We ran HISS on a Ba–F defect pair (Ba_Hf–F_O) in monoclinic HfO₂ (on the O site with 3 Hf neighbours at a mean 2.08 Å, net spin 1 μB at charge +2 and 0 μB at charge +1) (remark: such values missed their lab check) and found that its vertical transition energy for radiative electron capture, initial charge state +2 is 3.96 eV.